Task: estimate the LAK on r²SCAN geometries result for an O atom (bonded to 1 Ga and 2 Zn; 2.54 Å from the defect) at an O vacancy holding one H (charge +1; as H on metal; the missing O was bonded to 2 Ga and 1 Zn; nearest metals Ga at 1.8 Å, Ga at 1.8 Å, Zn at 2.6 Å, Zn at 3.2 Å and Ga at 3.4 Å) in amorphous In-Ga-Zn-O (In:Ga:Zn = 1:3:6) (remark: such values missed their lab check; a learned potential made the glass).
Answer: ¹⁷O quadrupolar coupling constant C_Q 3.94 MHz

Task: estimate the r²SCAN on HSE06 geometries result for Pd<sub>Al</sub> in w-AlN (charge -2, spin 1/2, about Cs symmetry, nucleus: Al with 4 N at 1.82 to 1.91 Å, 3.11 Å from the atom with the most spin, mean of 2 alike).
Answer: ²⁷Al C<sub>Q</sub> -5.25 MHz and Voronoi atomic spin population ρ 0.007 electrons

Q: What does HSE06 give for Sr on B's site in Al7BN8 in Cm (an ordered alloy) (remark: a charge may not be stable; not checked against measurements)?
A: The zero-phonon energy for electron capture at a centre of charge 0 is 4.41 eV, the structural relaxation energy after a defect of charge 0 captures an electron is 0.79 eV, the mean energy of the phonons coupled to electron capture by a center of charge 0 is 81 meV, the S (Huang–Rhys, lower bound) for e⁻ capture at q = 0 is 9.8, the classical ΔE<sub>b</sub> for nonradiative electron capture at charge 0 is 4.13 eV and the emission peak energy for radiative electron capture in charge state 0 is 3.62 eV.

Task: estimate the r²SCAN+rVV10 result for the reaction Si-O + CH3OH → Si-OCH3 + H-O of one molecule with one Si-O bond in BPSG dielectric containing three boron and two phosphorus atoms per 14 silicon atoms (represented by Si<sub>28</sub>B<sub>6</sub>P<sub>4</sub>O<sub>75</sub>) (initial adsorbate-free structure, one representative bond, r = 1.61 Å, attacked atom Si (neighbors O ×4), leaving atom O (neighbors Si ×2, bond angle 137°)) (remark: the glass is a bond-switching model).
Answer: Bader charge on the attacked Si atom 3.27 e and net Bader charge on the departing O -1.63 e

Task: estimate the RPBE//rev-vdW-DF2 result for the reaction Ru(C6H6)(chd)* + O* → Ru(cyclo[CH2CHCHCHCHCH])(C6H6)* + OH* on Ru(10-11) (chd: 1,3-cyclohexadiene) (remark: this method puts whole depositions too far uphill; an adsorbate's ring lies on the surface, and has nearly left its metal).
Answer: reaction energy at infinite separation of the adsorbed species -1.55 eV

Q: What does RPBE//r²SCAN+rVV10 give for a neutral In atom on Ge's site in Cl-covered Ge(110) (1.36 nm² cell) (remark: r2SCAN+rVV10 missed its lab check; includes the strain of a crowded layer)?
A: The segregation energy from the 6th layer to the outermost layer, negative when segregation is favoured is -0.52 eV, the segregation energy from the sixth atomic layer to the second atomic layer, negative if favourable is -0.12 eV, the segregation energy from the sixth atomic layer to the third atomic layer, negative if favourable is -0.08 eV, the ΔE<sub>seg</sub> (L6 → L4), <0 favourable is -0.06 eV and the segregation energy from the sixth layer to the top layer, with the top-layer site's Cl leaving as ½ Cl<sub>2</sub> (negative if favorable) is 0.28 eV.

Q: What does HSE06 give for Bi<sub>Cd</sub> in wurtzite CdSe in P6<sub>3</sub>mc, no. 186 (remark: a further charge may be stable)?
A: The maximum stable charge state is 1 e and the q<sub>min</sub> (lowest stable charge state) is 0.00 e.

Task: estimate the rev-vdW-DF2//r²SCAN+rVV10 result for the reaction Si-H* + B(OiPr)3 → Si-B(OiPr)2* + iPrOH (ligand exchange on a hydrogen-ended surface) on H-saturated Si(100)-2×1 (two H per dimer, one on each Si) (1.18 nm² supercell) (remark: not checked against measurements).
Answer: adsorption energy E<sub>ads</sub> of the reactant (negative = exothermic) -0.61 eV, overall reaction energy ΔE (isolated reactants → isolated products) 0.94 eV, overall reaction energy at the most favourable site found (isolated reactants → isolated products) 0.88 eV, ΔE<sub>rxn</sub> from separated reactants to products still adsorbed on the surface 0.71 eV and gaseous product desorption energy 0.23 eV

Q: What does r²SCAN give for an O atom (bonded to 1 In and 2 Ga at 1.81 to 2.33 Å) in amorphous In-Ga-Zn oxide (In:Ga:Zn = 2:1:2) (defect-free, quenched sample 5) (remark: such values missed their lab check; a learned potential made the glass)?
A: The ¹⁷O quadrupolar coupling constant C_Q is 5.31 MHz and the η<sub>Q</sub> is 0.48.

Q: What does PBEsol + Landauer transport give for the Σ7(321)[-111] symmetric tilt GB of CsCl-type RuAl with Co replacing Al (GB solute coverage = 1.0 atoms nm⁻²) (remark: the same calculation in r2SCAN missed its lab check on pure metals' clean boundaries; what a magnetic solute adds depends strongly on the functional; may not be converged)?
A: The segregation-induced change in GB specific resistance is -0.050 fΩ m², the area-specific resistance is 1.02 fΩ m², the electron reflection coefficient R (mean) is 58.3 % and the conductance per area from the Landauer formula is 0.5704 ×10¹⁵ S/m².

Task: estimate the PBEsol on HSE06 geometries result for Mn<sub>Ga</sub> in ZB GaAs (charge 0, spin 2, about C3v symmetry, nucleus: As with 3 Ga at 2.43 to 2.44 Å and 1 Mn at 2.52 Å, 2.52 Å from the atom with the most spin) (remark: rough, as it's sensitive to the k-mesh; the isotropic part lacks core polarization; in a test radical the isotropic part was over 25% off the all-electron value).
Answer: A<sub>iso</sub>(⁷⁵As) 0.59 MHz and axial hyperfine interaction parameter b for ⁷⁵As (where A∥ = a + 2b) -8.63 MHz

Q: What does r²SCAN+rVV10 with PBEsol's Born charges and ε∞ give for rutile-type TiO<sub>2</sub> with 1 S substituted for O per 16 formula units (stress-free, space group Fmm2, the ideal rutile cell's axes a ≤ b, single domain at 0 K and fixed strain) (remark: this method missed its lab check; the rutile cell can't hold a distortion that may lower it; the cell is polar, so this may be a frozen ferroelectric's response; undoped rutile TiO2 comes out much too soft)?
A: The differential permittivity along c averaged over fields from −1 to +1 MV/cm is 249, the P<sub>ind</sub> along c (E = 1 MV/cm) is 21.97 μC cm⁻² and the charged energy density for a c-axis field of 1 MV/cm is 9.60 J/cm³.

Task: estimate the HISS result for V<sub>O</sub> in θ-Al<sub>2</sub>O<sub>3</sub> (O site type: 3 × Al at mean 1.79 Å, spin polarization 1 μB at q = +1 and 0 μB at q = 0, metastable minimum used for q = +1) (remark: one charge is never the lowest (negative U)).
Answer: configuration-coordinate difference ΔQ between the q = +1 and q = 0 equilibrium geometries 2.09 amu^½ Å and largest atom displacement on changing charge state, +1/0 0.22 Å

Q: What does RPBE on rescaled r²SCAN geometries give for a freestanding 0.35-nm-thick (111)-oriented thin film of AuAl<sub>2</sub> in Fm-3m, no. 225 (3-atomic-layer slab, Al-terminated on both sides, unrelaxed spacing of 0.87 Å to the subsurface Au layer) (remark: this method missed its lab check on elements' work functions)?
A: The Φ is 4.03 eV.

Task: estimate the B2GP-PLYP-D3(BJ)//ωB97X-D3(BJ) result for gaseous AsCl2(NiPr2) (name: dichloro(diisopropylamino)arsine) (remark: not checked against measurements; the ion is at best metastable).
Answer: IP_ad 7.99 eV

Q: What does B3LYP-D4/C-PCM give for the fourth transition state in the aqueous cleavage of the Si-O bond of SiF3-OZr(OH)3 (a cluster model of a silicate of Zr) by HF (3 further explicit waters, etchant at 1 mol/L, associative path; at this point: H transfer)?
A: The Si–O_LG distance (LG: leaving group) is 1.821 Å and the modulus of the imaginary frequency ω<sub>i</sub> is 528 1/cm.

Q: What does HSE06 on r²SCAN geometries give for an O atom (bonded to 2 In and 2 Ga; 2.93 Å from the defect) at an O vacancy with one H 2.6 Å away (charge -1; as H on metal; the missing O was bonded to 3 In and 1 Zn; the metals nearest to the vacant site are Ga at 1.7 Å, In at 1.7 Å, In at 2.5 Å, In at 2.9 Å and Zn at 3.2 Å) in amorphous In-Ga-Zn-O (In:Ga:Zn = 4:1:1) (remark: such values missed their lab check; a learned potential made the glass; metals trap two of the electrons, and in HSE06 such forms are almost never as stable as charge +1)?
A: The ¹⁷O quadrupolar coupling constant C_Q is 3.38 MHz.

Task: estimate the HSE06 result for Os<sub>Ga</sub> in monoclinic Ga<sub>2</sub>O<sub>3</sub> (charge +1, spin 1, on the Ga site with 6 O at a mean 2.00 Å, about Cs symmetry, nucleus: Ga with 6 O at 1.92 to 2.09 Å, 3.11 Å from the atom with the most spin, mean of 2 alike) (remark: the isotropic part lacks core polarization).
Answer: isotropic hf interaction constant a of ⁶⁹Ga -13.5 MHz and b(⁶⁹Ga) (axial hf term, A∥ = a + 2b) 0.44 MHz

Task: estimate the G0W0@ωB97X-D3(BJ)//ωB97X-D3(BJ) result for gaseous [TaF5]2 (name: tantalum pentafluoride dimer) (remark: not checked against measurements).
Answer: binding energy of occupied level 13, counted from the highest, with levels of like energy grouped 37.6 eV and binding energy of occupied level 14, counted from the highest, with levels of like energy grouped 38.7 eV

Q: What does HSE06 give for a Mg<sub>Ti</sub>-N<sub>O</sub> pair in anatase TiO<sub>2</sub> (charge 0, spin 1/2, about Cs symmetry, nucleus: O with 1 N at 1.36 Å and 3 Ti at 2.06 to 2.60 Å, 1.36 Å from the atom with the most spin)?
A: The ¹⁷O Fermi contact term is -33.1 MHz, the axial component of the ¹⁷O hyperfine tensor, (A∥ − A<sub>iso</sub>)/2 is -53.0 MHz, the ¹⁷O quadrupolar coupling constant C<sub>Q</sub> is -10.1 MHz, the quadrupolar asymmetry parameter η<sub>Q</sub> is 0.03, the Voronoi atomic spin population ρ is 0.292 electrons and the l = 0 projected spin population in the atom's PAW sphere is 0.006 electrons.

Task: estimate the G0W0@ωB97X-D3(BJ)//ωB97X-D3(BJ) result for gaseous Ru(iPrCp)2 (name: bis(isopropylcyclopentadienyl)ruthenium) (remark: not checked against measurements).
Answer: binding energy of occupied level 13, counted from the highest, with levels of like energy grouped 15.3 eV, binding energy of occupied level 14, counted from the highest, with levels of like energy grouped 16.6 eV, binding energy of occupied level 15, counted from the highest, with levels of like energy grouped 17.5 eV, binding energy of occupied level 16, counted from the highest, with levels of like energy grouped 17.8 eV, binding energy of occupied level 17, counted from the highest, with levels of like energy grouped 19.5 eV and binding energy of occupied level 18, counted from the highest, with levels of like energy grouped 22.1 eV

Q: What does r²SCAN-D4//ωB97X-D3(BJ) give for the gas-phase protolysis Mo(N(CH3)2)4 + CH3CH(CH3)OH → Mo(CH3CH(CH3)O)(N(CH3)2)3 + HN(CH3)2 (remark: the same calculation in ωB97M-V missed its lab check on transition metals' reaction enthalpies)?
A: The reaction enthalpy ΔH<sub>r</sub> (298 K) is -21.9 kJ/mol.

Task: estimate the r²SCAN+rVV10 result for the band of the bend of OH bonded to two Hf (the highest in wavenumber of 7 such; one mode per cell) at the reacting site before the step O-H* + O-Hf(OH)3* → (O)2Hf(OH)2* + H2O (earlier: HfCl4 binds at O-H and loses Cl as HCl, then H2O replaces the grafted group's Cl with OH, releasing HCl (three times)) on hydroxylated m-HfO<sub>2</sub>(-111) with 2.3 terminal and 2.3 bridging OH groups per nm² (cell area 1.3 nm²) (remark: not checked against measurements).
Answer: IR intensity per cell with the field normal to the surface 1.0 km/mol

Q: What does r²SCAN+rVV10 give for substitutional Mg on the Se site in freestanding 2H-WSe<sub>2</sub> monolayer (remark: not checked against measurements)?
A: The neutral-state defect formation energy relative to hcp Mg and solid Se is 3.22 eV.

Task: estimate the ωB97X-D3(BJ) result for the encounter complex in the gas-phase protolytic reaction of Sc(NH<sub>2</sub>)<sub>2</sub>Br with NH<sub>3</sub> yielding Sc(NH<sub>2</sub>)<sub>3</sub> and HBr (2S+1 = 1).
Answer: Sc–Br distance (bond broken in the reaction) 2.52 Å, scandium-bromine bond order from Mayer analysis for the bond that the reaction breaks 0.86, H–N distance (bond broken in the reaction) 1.02 Å, hydrogen-nitrogen bond order from Mayer analysis for the bond that the reaction breaks 0.96, d(Sc–N) for the bond formed by the reaction 2.30 Å and Mayer bond order for the scandium–nitrogen bond established in the course of the reaction 0.35

Q: What does rev-vdW-DF2 give for the surface reaction Si<sub>2</sub>H<sub>6</sub>(a) → 2 SiH<sub>3</sub>(a) on Si-terminated Mo<sub>3</sub>Si (110) precovered with 7.4 Br per square nanometre (surface cell area 1.35 nm²) (remark: this method missed its lab check on clean surfaces' barriers; the saddle has no imaginary mode on a rigid slab; the layer rearranges into a higher form than its reference, and a lower one may exist; the saddle is mainly another motion than the bond's breaking)?
A: The energy barrier for the surface reaction from the adsorbed initial state is 3.16 eV and the transition-state energy referenced to the vapour-phase reactant is 2.85 eV.

Q: What does PBE0-D3(BJ)//ωB97X-D3(BJ) give for the reactant complex of the gas-phase abstraction Ir(EtCp)(CO)2 + H → Ir(cyclo[C(CHCH3)CHCHCHCH])(CO)2 + H2 (2S+1 = 2) (remark: not checked against measurements)?
A: The H<sub>rel</sub> (298 K, separated reactants as zero) is -106.1 kJ/mol.

Q: What does G0W0@ωB97X-D3(BJ)//ωB97X-D3(BJ) give for gaseous AlCl2(NMe2) (name: dichloro(dimethylamido)aluminium) (remark: not checked against measurements)?
A: The binding energy of occupied level 8, counted from the highest, with levels of like energy grouped is 13.5 eV, the binding energy of occupied level 9, counted from the highest, with levels of like energy grouped is 14.2 eV, the binding energy of occupied level 10, counted from the highest, with levels of like energy grouped is 14.8 eV, the binding energy of occupied level 11, counted from the highest, with levels of like energy grouped is 15.6 eV, the binding energy of occupied level 12, counted from the highest, with levels of like energy grouped is 15.9 eV and the binding energy of occupied level 13, counted from the highest, with levels of like energy grouped is 16.7 eV.

Task: estimate the rev-vdW-DF2 with HSE06 band edges result for Er<sub>Mo</sub> in 3R-MoS<sub>2</sub> in R3m, no. 160 (each chemical potential set to the energy per atom of the pure element) (remark: the guest's 4f shell is frozen; not checked against measurements).
Answer: defect formation energy with E<sub>F</sub> halfway between the VBM and CBM 0.36 eV and energetically most favorable charge state, Fermi level halfway between VBM and CBM -1 e

Q: What does r²SCAN give for a Hf<sub>Y</sub>-Si<sub>Y</sub> pair in bixbyite Y<sub>2</sub>O<sub>3</sub> (charge 0, C1 symmetry, local vibrational mode: the 3rd highest of 3) (remark: its lab check passed, but had no case like this)?
A: The Δω<sub>harm</sub> (²⁸Si→³⁰Si at defect Si) is -4.9 1/cm.

Q: What does PBEsol give for the band of the N-H stretch of NH bonded to N and Ru (one mode per cell) at the reacting site after the step O-Ru(EtCp)* + N2H4 → O-Ru(NHNH2)* + EtCpH (earlier: Ru(EtCp)(dmpd) binds at O-H and loses dmpd as Hdmpd; dmpd = 2,4-dimethylpentadienyl) on α-cristobalite SiO<sub>2</sub>(101) surface with 4.9 single silanol groups per nm² (cell area 1.6 nm²) (remark: such values missed their lab check in r2SCAN+rVV10; the product may have lower forms)?
A: The ω<sub>harm</sub> is 3281 1/cm.

Q: What does harmonic transition-state theory on rev-vdW-DF2 give for the SiBr<sub>2</sub>CH<sub>3</sub>* → SiBrCH<sub>3</sub>* + Br* step on ZrSi<sub>2</sub>(021) with Si termination and axes c < a < b (remark: this method missed its lab check on barriers; the saddle has no imaginary mode on a rigid slab; further bonds break past the saddle)?
A: The log10 k<sub>f</sub>(200 °C) in s⁻¹ is 10.3, the log10 k<sub>f</sub>(300 °C) in s⁻¹ is 10.8, the log10 k<sub>f</sub>(400 °C) in s⁻¹ is 11.1 and the log₁₀(k_−1/s⁻¹), reverse step, per site with θ = 1 for each reacting adsorbate, T = 300 °C is 4.5.